Computed values

Compound, System, Method, Remark, Result
monoclinic HfO2, "(Ti_Hf + V_O) complex, charge 0, spin 1, on the O site with 3 Hf at a mean 2.08 Å, about C1 symmetry, nucleus: Hf with 7 O at 2.05 to 2.25 Å, 6.19 Å from the atom with the most spin", PBEsol on HSE06 geometries, -, local spin population from Voronoi analysis 0.004 electrons
H at an interstitial site in amorphous In-Ga-Zn oxide (In:Ga:Zn = 5:1:3 at. ratio), -, DD-PBE0, "a learned potential made the glass; not checked against measurements; some of its traps are shallow in r2SCAN, and may ionise in a larger cell", inter-site SD of the energy change on going from the hydride to a hydroxyl beside two trapped electrons at net charge -1 0.32 eV
amorphous InGaZnO_x (In/Ga/Zn molar ratio 4/1/1), "In atom (with a share of the trapped electrons; neighbours O at 2.12, 2.14, 2.23 and 2.33 Å; nearest metal Zn at 2.57 Å; 2.33 Å from the defect) at interstitial H (charge -1; as a hydroxyl; nearest metals In at 2.3 Å, Zn at 2.4 Å, In at 2.6 Å, In at 2.7 Å and In at 3.4 Å)", LAK on r²SCAN geometries, "such values missed their lab check, which had only other elements; a learned potential made the glass; it may ionize in a larger cell; metals trap two of the electrons, and in HSE06 such forms are almost never as stable as charge +1; includes a lasting rearrangement of the glass", C_Q (e²qQ/h) of ¹¹⁵In -220 MHz; EFG asymmetry parameter η 0.76
wurtzite GaN containing 41.7 at.% indium relative to total cations, "fully relaxed Ga28In20N48 supercell, one special quasi-random structure", r²SCAN, the same calculation in r2SCAN+rVV10 missed its lab check, electronic dielectric constant in the basal plane 6.38; out-of-plane optical dielectric constant (parallel to c) 6.59
P21/c ZrO2 with 12.5% of the cations replaced by Ce, "Zr28Ce4O64 SQS supercell, one configuration, matched to the polar phase's (001) plane at +2% biaxial strain, own lowest-energy orientation", r²SCAN+rVV10, not checked against measurements, short lattice constant of the pseudocubic cell 5.203 Å; second-longest pseudocubic lattice parameter 5.215 Å; longest edge of the pseudocubic cell 5.413 Å
"aqueous conversion of [Cu(NO2)(H2O)3] (roughly tetrahedral, singlet, ligand bound by 1 N) to [Cu(NO2)(H2O)2] (T-shaped, singlet, ligand bound by 1 N)", "balanced by liquid water; ligand, in any protonation state: nitrite", r²SCAN-D4/SMD//B3LYP-D4 with no outer waters, not checked against measurements, standard free energy change ΔG° at 25 °C 5.7 kJ mol⁻¹
gaseous GeH4, name: germane, PBE0-D3(BJ)//ωB97X-D3(BJ), not checked against measurements, IP_ad (cation rearranges during geometry optimization) 10.22 eV
TiH(NH2)F* fragmentation step giving TiHF* + NH2* on a TiN(100) slab with an N/Ti mixed termination, -, optB88-vdW//rev-vdW-DF2, the same calculation in rev-vdW-DF2 missed its lab check, reaction barrier measured from the adsorbed reactant 1.54 eV
gaseous HfF4(thf), thf: tetrahydrofuran, PBE0-D3(BJ), -, "dipole moment of the molecule, μ 6.73 D; ε_HOMO -8.88 eV; calculated ΔE_HOMO-LUMO 8.35 eV; ZPVE 334.0 kJ mol⁻¹; absolute entropy at 298 K (standard state) 483 J/(mol K); harmonic IR peak position of the most intense band 621 cm-1"
a-In-Zn-O (cation ratio In:Zn = 1:1), "Zn atom (bonded to 4 O at 1.91 to 2.10 Å), quenched structure 2, no defects", r²SCAN with semicore states, such values missed their lab check; a learned potential made the glass, QCC C_Q for Zn-67 -22.9 MHz
Cl2 adsorbed on bare Mo(110), "coverage 0.89 per nm², reacted: split into 2 × Cl (on Mo), 1 Cl-Cl bond opened", vdW-DF2, -, shortest Cl_ads–Mo_surf bond distance 2.58 Å
H-terminated Si0.5Ge0.5(100)-(2×1) (one H per dimer atom), "Cl atom (in Cl2HMoO; bonded to Mo; one of 2 alike) of reacted MoO2Cl2 (split into Cl2HMoO (with H from the slab, on Ge) and O (on Si)), adsorbed at a surface density of 0.82 × 10¹⁴ per cm²", PBEsol ΔSCF on r²SCAN+rVV10 geometries, "not checked against measurements; one random arrangement of the alloy; other products may be lower; less sure, as electrons probably drifted into a level that the hole pulls down", Cl 2p3/2 binding energy minus that of Cl bonded to Mo in gaseous MoO2Cl2 -2.73 eV